At the LAK with a full core hole on r²SCAN geometries level, an O atom (neighbours Ga at 2.07 Å (which has 6 O), In at 2.11 Å (6 O), In at 2.14 Å (6 O), In at 2.42 Å (7 O); 3.67 Å from the defect) at an O vacancy (charge +2; the missing O was bonded to 2 In and 2 Ga; nearest metals In at 1.8 Å, Ga at 2.1 Å, In at 2.2 Å, Ga at 2.6 Å and Ga at 3.4 Å) in amorphous In-Ga oxide (In:Ga = 2:1) (1 eV broadening, energy scale calibrated to ZnO's measured peak) (remark: not checked against measurements; a learned potential made the glass; includes a lasting rearrangement of the glass) shows an O K-edge absorption cross section at the 1st of 2 peaks of 1.08 Mb and an O K-edge XANES peak height (absolute cross section, 2nd of 2 peaks) of 0.84 Mb.
At the r²SCAN with half a core hole level, an O atom (neighbours Ga at 1.82 Å (which has 4 O), Zn at 1.93 Å (4 O), Zn at 1.96 Å (3 O); 2.5 Å from the defect) at an O vacancy (charge 0; the missing O was bonded to 1 Ga and 3 Zn; nearest metals Zn at 1.5 Å, Zn at 1.6 Å, Zn at 1.6 Å, Ga at 2.6 Å and Zn at 3.2 Å) in amorphous Ga-Zn oxide (Ga:Zn = 1:5) (1 eV broadening, energy scale calibrated to ZnO's measured peak) (remark: not checked against measurements; a learned potential made the glass) shows an O K-edge absorption cross section at the 1st of 2 peaks of 0.95 Mb and an O K-edge XANES peak height (absolute cross section, 2nd of 2 peaks) of 0.59 Mb.
At the r²SCAN with half a core hole level, an O atom (neighbours Ga at 1.90 Å (which has 4 O), Ga at 1.95 Å (4 O), Zn at 2.09 Å (4 O), In at 2.31 Å (4 O); 2.86 Å from the defect) at an O vacancy (charge +2; the missing O was bonded to 1 In and 2 Ga; nearest metals In at 2.1 Å, Ga at 2.6 Å, Ga at 2.6 Å, In at 3.3 Å and Zn at 3.4 Å) in low-density non-crystalline InGaZnO4 (mass density 5.53 g/cm³) (convolved with a 1 eV broadening function, energies calibrated on the observed peak of ZnO) (remark: not checked against measurements; a learned potential made the glass) shows an O K-edge absorption cross section at the 1st of 3 peaks of 1.45 Mb, an O K-edge XANES peak height (absolute cross section, 2nd of 3 peaks) of 1.13 Mb and an O K-edge absorption cross section at the 3rd of 3 peaks of 0.68 Mb.
At the r²SCAN with half a core hole level, an O atom (neighbours Ga at 1.86 Å (which has 4 O), Zn at 1.88 Å (4 O), In at 2.10 Å (6 O)) in amorphous In-Ga-Zn oxide (In:Ga:Zn = 2:3:1) (defect-free, quenched sample 8, 1 eV broadening, energy scale calibrated to ZnO's measured peak) (remark: not checked against measurements; a learned potential made the glass) shows an O K-edge absorption cross section at the 1st of 2 peaks of 1.21 Mb and an O K-edge XANES peak height (absolute cross section, 2nd of 2 peaks) of 0.96 Mb.